DFT results

Calculations on a surface O atom (bonded to H and 2 La, and to Zr of the adsorbate; donating an H bond to O; 0.1 Å below the adsorbate-free surface's top heavy atom) beside the adsorbed product of the step O-H* + O-Zr(C5H5)(NMe2)2* → (O)2Zr(C5H5)(NMe2)* + HNMe2 (earlier: ZrCp(NMe2)3 binds at O-H and loses NMe2 as HNMe2) on hydroxylated hexagonal La$_{2}$O$_{3}$(0001) (10.0 OH/nm²) (surface coverage 0.83 nm⁻²) with r²SCAN+rVV10 (remark: one of several forms of this termination; the surface is metastable, as it has a lower form; the product may have lower forms) yield an interatomic distance between bonded O and H atoms of 0.96 Å, a shortest O–La bond length of 2.51 Å, a largest bond length d(O–La) of 2.53 Å, a length of the O-Zr bond to the adsorbed species of 2.25 Å and a donated H-bond length (H···O) of 2.15 Å.

With r²SCAN+rVV10, we obtain for a surface O atom (bonded to H and 2 Ta, and to Zr of the adsorbate; donating an H bond to N; 1.7 Å below the adsorbate-free surface's top heavy atom) beside the adsorbed product of the step O-H* + Zr(NMe2)4 → O-Zr(NMe2)3* + HNMe2 on a-Ta$_{2}$O$_{5}$ functionalized with OH at 4.7 groups/nm² (surface coverage 0.79 nm⁻²) (remark: one small patch, and a learned potential made the glass; the surface is metastable, as it has a lower form; the product may have lower forms) an interatomic distance between bonded O and H atoms of 0.97 Å, a shortest O–Ta bond length of 2.17 Å, a largest bond length d(O–Ta) of 2.19 Å, a length of the O-Zr bond to the adsorbed species of 2.71 Å and a donated H-bond length (H···N) of 2.39 Å.

Calculations on a surface O atom (bonded to H and Si, and to Al of the adsorbate; donating an H bond to N; 0.9 Å below the adsorbate-free surface's top heavy atom) beside intact adsorbed AlMe3 on amorphous Si$_{2}$N$_{2}$O terminated with 1.7 NH$_{2}$, 3.4 OH and 3.4 NH per nm² (surface coverage 0.85 nm⁻²) with r²SCAN+rVV10 (remark: one small patch, and a learned potential made the glass; the surface is metastable, as it has a lower form) yield an interatomic distance between bonded O and H atoms of 1.00 Å, an interatomic distance between bonded O and Si atoms of 1.69 Å, a length of the O-Al bond to the adsorbed species of 1.96 Å and a donated H-bond length (H···N) of 1.92 Å.

With r²SCAN+rVV10, we obtain for a surface O atom (bonded to H, and to Sn of the adsorbate; accepting an H bond from O; 0.5 Å above the adsorbate-free surface's top heavy atom) beside the adsorbed product of the step O-Sn(NMe2)3* + H2O → O-Sn(NMe2)2(OH)* + HNMe2 (earlier: Sn(NMe2)4 binds at O-H and loses NMe2 as HNMe2) on hydroxylated β-Ga$_{2}$O$_{3}$(010) surface with 5.8 terminal and 5.8 bridging OH groups per nm² (surface coverage 0.73 nm⁻²) (remark: the product may have lower forms) an interatomic distance between bonded O and H atoms of 0.96 Å, a length of the O-Sn bond to the adsorbed species of 2.10 Å and a H···acceptor distance of the hydrogen bond accepted from O of 1.44 Å.

Calculations on a surface O atom (bonded to H and 3 Hf; 1.6 Å below the adsorbate-free surface's top heavy atom) beside the adsorbed product of the step O-H* + Ta(NMe2)5 → O-Ta(NMe2)4* + HNMe2 on a-HfO$_{2}$ functionalized with OH at 6.7 groups/nm² (surface coverage 0.84 nm⁻²) with r²SCAN+rVV10 (remark: one small patch, and a learned potential made the glass; the product may have lower forms) yield an interatomic distance between bonded O and H atoms of 0.96 Å, a shortest O–Hf bond length of 2.18 Å and a largest bond length d(O–Hf) of 2.48 Å.